Simulation summary

| Crystal | Symmetry | System | Functional | Remark | Result |
|---|---|---|---|---|---|
| uncovered (0001) face of alpha-phase Al2O3 | - | reaction HfCl3* → HfCl2* + Cl* (further dissociation; following HfCl4 → HfCl3* + Cl*; the grafted Hf is bonded to three O of the surface), 1.37 nm² cell | RPBE//r2SCAN+rVV10 | not checked against measurements; a lower path may exist | activation barrier (from the start of the path) 1.81 eV; reverse barrier 0.93 eV |
| amorphous Al2O3/amorphous In3GaZn2O8 heterostructure | - | added F atom (bonded to 1 Zn at 2.07 Å and 1 In at 2.15 Å with an angle of 86°; 4.2 Å into the amorphous In3GaZn2O8 from the interface) at an O vacancy with added 2 F (charge 0; 6.6 Å into the amorphous In3GaZn2O8 from the interface) in a stack | PBEsol ΔSCF on HSE06 geometries | atoms' shifts narrowly missed their lab check; one small model of the interface; includes a wider rearrangement of the stack | core-level F 1s binding energy (from the valence band maximum of amorphous In3GaZn2O8, calibrated to one measured line) 682.52 eV |
| gas-phase ion-pair formation e⁻ + BH2(iPr) → BH2⁻ + iPr⁺ + e⁻ | - | - | PBE0-D3(BJ)//ωB97X-D3(BJ) | not checked against measurements; a ground state's spin is unsure | thermochemical threshold energy at 0 K 11.00 eV |
| CrCl2(H2O)4⁺ (aq) | - | octahedral, quartet | ωB97M-V/SMD//B3LYP-D4 with no outer waters | - | HOMO energy -10.421 eV; LUMO energy (may be a diffuse state) -0.655 eV; continuum solvation energy -340.3 kJ/mol; dipole moment (about the center of mass) 3.34 D |
| Zn-W co-doped wurtzite AlN with 12.5% Zn and 4.17% W on the cation sites | - | stress-free, one quasi-random Al40Zn6W2N48 cell | r2SCAN+rVV10 | this method missed its lab check | electromechanical coupling kt² 7.1 % |
| yttrium-doped wurtzite AlN (33.3% of cation sites) | - | (0001) film at +3% biaxial strain, one quasi-random Al32Y16N48 cell | r2SCAN+rVV10 | this method missed its lab check | optical permittivity perpendicular to c 5.22; optical permittivity along c 5.30 |
| bare (110)-oriented tungsten surface | - | ordered monolayer of the amine C10H6F17N (R-NH2 → RNH2*, R = 1H,1H,2H,2H-perfluorodecyl), 2.83 molecules per nm², 1 per cell | r2SCAN+rVV10 on rev-vdW-DF2 geometries | not checked against measurements | reaction energy per molecule (from the uncoated surface and the gas, negative if favourable) -2.25 eV; work function of the uncoated surface 5.03 eV |
| OsO2 | Pa-3 | r2SCAN structure | DFT (r2SCAN) | - | mean Fermi velocity 3.13 ×10⁵ m/s |
| Mo/o-Hf0.5Zr0.5O2/Mo stack in short circuit ((001)-oriented Pca2_1 film, (110)-oriented metal) | - | 8 cation planes thick, ordered alloy, bcc Mo strained to fit the film, abrupt single-domain model, polarization counted from cubic fluorite, with W in place of all the outermost cations and 1 O added for each outermost cation at its top interface, polarized toward the top interface, at the interface that the polarization points away from | r2SCAN+rVV10 | not checked against measurements | areal density of contacts from the film's O to the electrode's Mo 18.9 per nm²; shortest length of contacts from the film's O to the electrode's Mo 2.07 Å; mean length of contacts from the film's O to the electrode's Mo 2.19 Å; areal density of contacts from the film's Zr to the electrode's Mo 13.9 per nm²; shortest length of contacts from the film's Zr to the electrode's Mo 2.94 Å; mean length of contacts from the film's Zr to the electrode's Mo 3.41 Å |
| indium gallium zinc oxide | R3m | vanadium at the gallium position, ordered model, charge +2, no free-carrier scattering, averaged over directions | HSE06 (partly with r2SCAN force constants) + T-matrix and Boltzmann transport | the same calculation in r2SCAN missed its lab check on dopants that give free carriers; the defect's scattering is probably a little low; the real, disordered material conducts heat much less well | threshold defect concentration (lowering the lattice thermal conductivity at 300 K by 10%) 9.2e+19 cm⁻³ |
| silicon | - | substitutional platinum dopant paired with a substitutional boron dopant (Pt_Si–B_Si), charge -1, Cs symmetry, local vibrational mode: the 2nd highest of 3 | DFT (r2SCAN) | less sure, as it changed much in a smaller cell | harmonic wavenumber 538 cm-1; harmonic wavenumber (¹⁰B in place of ¹¹B at the defect's B) 554 cm-1 |
| (0001) face of beta-Si3N4 bearing 6.0 NH2 and 6.0 NH species per square nanometre | - | surface N atom (bonded to H and Si, and to Hf of the adsorbate; level with the adsorbate-free surface's top heavy atom) beside the adsorbed product of the step N-H* + N-HfCl3* → (N)2HfCl2* + HCl (earlier: HfCl4 binds at N-H and loses Cl as HCl), coverage 0.67 per nm² | r2SCAN+rVV10 | the product may have lower forms | bond length N-H 1.02 Å; bond length N-Si 1.73 Å; bond length N-Hf (to the adsorbate) 2.05 Å |